The (010) facet of PtNiSi<sub>2</sub> (platinum nickel silicide) (Pmc2<sub>1</sub>) (17.6 Å thick) was studied in GGA-PBEsol, where its electronic DOS in a window of about ±0.2 eV centered on the Fermi energy equals 0.442 states/eV per atom.

the intermetallic CaMnBi<sub>2</sub>(100) surface (P4/nmm) (9.1 Å thick) was studied in r2SCAN meta-GGA (remark: not the ground state), where its electronic DOS in a window of about ±0.2 eV centered on the Fermi energy equals 0.548 states/eV per atom, its spin polarization ratio near the Fermi energy equals 17.34 % and its maximum local spin moment equals 3.858 μB.